optB86b-vdW gives Ti$_{3}$MoSi$_{8}$ (P2/m) a N(E) within ~0.4 eV of E$_{F}$ of 0.566 states/eV per atom.
PBE+D3(BJ) predicts that WMo2HfTe8 (Pm) has a N(E) within ~0.4 eV of E$_{F}$ of 0.422 states/eV per atom.
LDA gives In$_{2}$Ga$_{3}$AuBi$_{6}$ (P3m1) a N(E) within ~0.4 eV of E$_{F}$ of 0.308 states/eV per atom.
LDA gives MnFe$_{2}$Pd$_{4}$Ni$_{5}$ (Pmm2) a N(E) within ~0.4 eV of E$_{F}$ of 0.839 states/eV per atom, a degree of spin polarisation around E$_{F}$ of -37.18 % and a maximum local spin moment of 3.465 μ_B.
PBEsol gives Sn$_{2}$Si$_{4}$C$_{5}$Ge (Pm) (+2.4% strain applied along the [100] axis) a N(E) within ~0.4 eV of E$_{F}$ of 0.098 states/eV per atom, a strain energy E$_{s}$ of 4.509 meV per atom and a uniaxial normal stress (compression negative) of 4.628 GPa.
r2SCAN predicts that Hf6CN5 (P-3m1) (+1% uniaxial strain along [1-100], other dimensions held) has a N(E) within ~0.4 eV of E$_{F}$ of 0.266 states/eV per atom, a strain energy E$_{s}$ of 1.638 meV per atom and a uniaxial normal stress (compression negative) of 4.838 GPa.
PBEsol predicts that CoNi3Si8 (Cmmm) has a N(E) within ~0.4 eV of E$_{F}$ of 0.193 states/eV per atom.
r2SCAN gives Ni$_{4}$GeSi (Pmmn) a N(E) within ~0.4 eV of E$_{F}$ of 0.522 states/eV per atom.
PBEsol gives Ti$_{6}$AlSiC$_{4}$ (P-6m2) ((0001) biaxial strain, ε = +2%) a N(E) within ~0.4 eV of E$_{F}$ of 0.305 states/eV per atom, a strain energy E$_{s}$ of 11.74 meV per atom and a mean in-plane stress σ$_{∥}$ (positive = tensile) of 7.831 GPa.
PBEsol gives La$_{3}$Ga$_{2}$Al$_{2}$Cl (Cm) (+0.8% strain applied along the [010] axis) a N(E) within ~0.4 eV of E$_{F}$ of 0.436 states/eV per atom, a strain energy E$_{s}$ of 0.450 meV per atom and a uniaxial normal stress (compression negative) of 0.850 GPa.
PBEsol predicts that MoWAl$_{2}$N$_{4}$ (P3m1) (uniaxial strain ∥ [0001]: +1.5%, transverse dimensions constant) has a N(E) within ~0.4 eV of E$_{F}$ of 0.581 states/eV per atom, a strain energy E$_{s}$ of 4.084 meV per atom and a uniaxial normal stress (compression negative) of 8.121 GPa.
PBEsol gives TaMoN2 (C2/m) a N(E) within ~0.4 eV of E$_{F}$ of 0.377 states/eV per atom.
SCAN predicts that ScIr$_{6}$AsP$_{3}$ (P-6) has a N(E) within ~0.4 eV of E$_{F}$ of 0.399 states/eV per atom.
GFN1-xTB (tight binding) gives Si3C2Ge (P3m1) (remark: doubtful: the average over energy may be far from the value at the Fermi level itself, and can even change the other way) a N(E) within ~0.4 eV of E$_{F}$ of 0.289 states/eV per atom.
PBE gives dimolybdenum carbide (Mo$_{2}$C) (Pbcn) a N(E) within ~0.4 eV of E$_{F}$ of 0.552 states/eV per atom.
rSCAN gives Mn$_{2}$InSb (P-6m2) a N(E) within ~0.4 eV of E$_{F}$ of 0.629 states/eV per atom, a degree of spin polarisation around E$_{F}$ of -13.17 % and a maximum local spin moment of 2.858 μ_B.
PBE gives Al8BC5 (R-3m) (remark: doubtful) a N(E) within ~0.4 eV of E$_{F}$ of 0.167 states/eV per atom.
LDA predicts that NbSTe (P-3m1) (remark: doubtful) has a N(E) within ~0.4 eV of E$_{F}$ of 0.819 states/eV per atom.
PBEsol gives Ru$_{3}$RhCo$_{2}$Al$_{6}$ (Cm) (remark: doubtful) a N(E) within ~0.4 eV of E$_{F}$ of 0.473 states/eV per atom.
revTPSS predicts that TiV3Co4Si4 (Pm) (+1.6% uniaxial strain along [100]) has a N(E) within ~0.4 eV of E$_{F}$ of 0.700 states/eV per atom.
PBE+rVV10L predicts that MgCo$_{6}$Ge$_{6}$ (P6/mmm) has a N(E) within ~0.4 eV of E$_{F}$ of 0.602 states/eV per atom.
LDA gives GaBNAs (P3m1) a N(E) within ~0.4 eV of E$_{F}$ of 0.257 states/eV per atom.
PBEsol gives Co$_{3}$Pd (P-3m1) a N(E) within ~0.4 eV of E$_{F}$ of 1.052 states/eV per atom, a degree of spin polarisation around E$_{F}$ of -58.30 % and a maximum local spin moment of 1.920 μ_B.
r2SCAN gives C14 Laves phase NbFe2 (P63/mmc) (spins ferromagnetic) a N(E) within ~0.4 eV of E$_{F}$ of 0.924 states/eV per atom, a degree of spin polarisation around E$_{F}$ of 29.19 % and a maximum local spin moment of 2.602 μ_B.